Computed values

GdAgSi in P-62m, (10-10) surface, 18.1 Å film | DFT (PBEsol) | mean NN distance: 2.749 Å | geometric slab thickness excluding atomic radii: 17.07 Å | shortest interatomic distance d_min: 2.638 Å
tetragonal CeGe2Ir2(100) in P4/nmm, film 6.3 angstroms in thickness | DFT (PBEsol) | mean NN distance: 2.553 Å | geometric slab thickness excluding atomic radii: 4.652 Å | shortest interatomic distance d_min: 2.380 Å